Task: estimate the r²SCAN+rVV10 result for the Pb₃As₂Te₆ homobilayer.
Answer: normal stiffness 26.7 GPa/nm, interlayer shear stiffness 17.3 GPa/nm and spacing between the closest atomic planes of the two layers 2.71 Å

Task: estimate the r²SCAN+rVV10 result for bilayer In2Te5 (group 15).
Answer: normal stiffness 39.2 GPa/nm, interlayer shear stiffness 11.1 GPa/nm and spacing between the closest atomic planes of the two layers 2.65 Å

Q: What does r²SCAN+rVV10 give for the NbF₄ homobilayer (remark: this method failed a lab check: normal stiffness)?
A: The normal stiffness is 109 GPa/nm.

Task: estimate the r²SCAN+rVV10 result for bilayer VCl2 (remark: this method failed a lab check: normal stiffness).
Answer: normal stiffness 45.9 GPa/nm

Task: estimate the r²SCAN+rVV10 result for the ThTe₂I₂ homobilayer.
Answer: normal stiffness 32.4 GPa/nm, interlayer shear stiffness 9.77 GPa/nm and spacing between the closest atomic planes of the two layers 2.32 Å

Task: estimate the r²SCAN+rVV10 result for bilayer La2PBr2 (remark: this method failed a lab check: normal stiffness).
Answer: normal stiffness 33.4 GPa/nm

Q: What does r²SCAN+rVV10 give for the SnP₂S₆ homobilayer?
A: The normal stiffness is 49.6 GPa/nm, the interlayer shear stiffness is 12.5 GPa/nm and the spacing between the closest atomic planes of the two layers is 3.21 Å.

Q: What does r²SCAN+rVV10 give for the FeTe homobilayer?
A: The normal stiffness is 39.7 GPa/nm, the interlayer shear stiffness is 27.6 GPa/nm and the spacing between the closest atomic planes of the two layers is 3.18 Å.

Q: What does r²SCAN+rVV10 give for bilayer ZnPS3?
A: The normal stiffness is 54.5 GPa/nm, the interlayer shear stiffness is 12.3 GPa/nm and the spacing between the closest atomic planes of the two layers is 3.28 Å.

Q: What does r²SCAN+rVV10 give for the Mg₂Al₂Se₅ homobilayer?
A: The normal stiffness is 36.8 GPa/nm, the interlayer shear stiffness is 9.60 GPa/nm and the spacing between the closest atomic planes of the two layers is 3.35 Å.

Q: What does r²SCAN+rVV10 give for the ZrBr homobilayer (remark: this method failed a lab check: normal stiffness)?
A: The normal stiffness is 55.9 GPa/nm.

Q: What does r²SCAN+rVV10 give for the ZrGeTe₄ homobilayer?
A: The normal stiffness is 40.7 GPa/nm, the interlayer shear stiffness is 23.8 GPa/nm and the spacing between the closest atomic planes of the two layers is 0.617 Å.

Q: What does r²SCAN+rVV10 give for bilayer SnI2 (remark: this method failed a lab check: normal stiffness)?
A: The normal stiffness is 29.7 GPa/nm.

Task: estimate the r²SCAN+rVV10 result for bilayer NbOsTe4.
Answer: normal stiffness 57.7 GPa/nm, interlayer shear stiffness 25.0 GPa/nm and spacing between the closest atomic planes of the two layers 2.56 Å

Task: estimate the r²SCAN+rVV10 result for the CdAlCl₄ homobilayer (remark: this method failed a lab check: normal stiffness).
Answer: normal stiffness 36.8 GPa/nm

Q: What does r²SCAN+rVV10 give for bilayer CdPSe3?
A: The normal stiffness is 43.0 GPa/nm, the interlayer shear stiffness is 14.9 GPa/nm and the spacing between the closest atomic planes of the two layers is 3.22 Å.

Q: What does r²SCAN+rVV10 give for bilayer MnI2 (remark: this method failed a lab check: normal stiffness)?
A: The normal stiffness is 35.1 GPa/nm.

Q: What does r²SCAN+rVV10 give for the NaTaCl₆ homobilayer (remark: this method failed a lab check: normal stiffness)?
A: The normal stiffness is 31.4 GPa/nm.

Q: What does r²SCAN+rVV10 give for the LuHCl homobilayer (remark: this method failed a lab check: normal stiffness)?
A: The normal stiffness is 47.5 GPa/nm.

Task: estimate the r²SCAN+rVV10 result for the Bi₃Se₄ homobilayer.
Answer: normal stiffness 32.4 GPa/nm, interlayer shear stiffness 17.0 GPa/nm and spacing between the closest atomic planes of the two layers 2.69 Å

Task: estimate the r²SCAN+rVV10 result for the CoSe homobilayer.
Answer: normal stiffness 77.7 GPa/nm, interlayer shear stiffness 26.4 GPa/nm and spacing between the closest atomic planes of the two layers 2.56 Å

Q: What does r²SCAN+rVV10 give for the LiReO₂F₄ homobilayer (remark: this method failed a lab check: normal stiffness)?
A: The normal stiffness is 69.2 GPa/nm.

Task: estimate the r²SCAN+rVV10 result for the Ta₄Co₂PdSe₁₂ homobilayer.
Answer: normal stiffness 65.8 GPa/nm, interlayer shear stiffness 16.9 GPa/nm and spacing between the closest atomic planes of the two layers 1.27 Å

Q: What does r²SCAN+rVV10 give for the Sr(OH)₂(H₂O) homobilayer (remark: this method failed a lab check: normal stiffness)?
A: The normal stiffness is 153 GPa/nm.